Calculated properties

transition-state theory on rev-vdW-DF2//r2SCAN+rVV10 (no better than guessing on published processes) run on bare Cu(111) surface relative to amorphous HfO2 with 6.7 OH nm⁻², initial uptake of (cyclopentadienyl)tris(dimethylamido)hafnium after the inhibitor (dimethylamino)trimethylsilane (100 Pa; a layer with a one-molecule gap in each cell wherever it stays), precursor at 10 Pa (remark: this method missed its lab check on sticking probabilities; first steps on ideal surfaces, not a film's selectivity; one patch of a glass that a learned potential made; this approach missed its lab check on selectivity; uptake on Cu(111) may be too high; uptake on HfO2 is rough) finished: log10 of the uptake rate on Cu(111) over that on HfO2 (150 °C) = 9.2, log10 of the uptake rate on Cu(111) over that on HfO2 (250 °C) = 8.3